Calculated properties

Within HSE06+D3, MgZn2N2 [P-3m1] is found to have a formation energy per atom of -0.30 eV atom⁻¹.
Within r²SCAN, Pb3TiO5 [Pmmn] is found to have a formation energy per atom of -1.96 eV atom⁻¹.
Ti3Sn7O20 [Cmmm] was studied in HSE, where its formation energy per atom equals -2.12 eV atom⁻¹.
MnCo2Ga3 [P-3m1] was studied in r²SCAN, where its formation energy per atom equals -0.14 eV atom⁻¹.
Sr4MnTi3O12 [Im-3m] was studied in r2SCAN+U, where its formation energy per atom equals -3.23 eV atom⁻¹.
CrGe15Te8Se8 [P1] was studied in r²SCAN, where its formation energy per atom equals -0.10 eV atom⁻¹.
elpasolite Rb2NaYF6 was studied in r²SCAN, where its formation energy per atom equals -3.58 eV atom⁻¹.
MgZn3O4 [Pmn21] was studied in HSE, where its formation energy per atom equals -1.84 eV atom⁻¹.